DFT results

| Formula | Space group | Case | Theory | Energy released on reaction with solid S (RPA) [eV per S atom] |
|---|---|---|---|---|
| Rh3Te8 | R-3 | reaction: uptake_S | the RPA on a reaction (on r2SCAN's orbitals) | 0.06 |
| NiPdGe | Pnma | - | the RPA on a reaction (on r2SCAN's orbitals) | 0.58 |
| Co2SbTe | P-6m2 | - | the RPA on a reaction (on r2SCAN's orbitals) | 1.64 |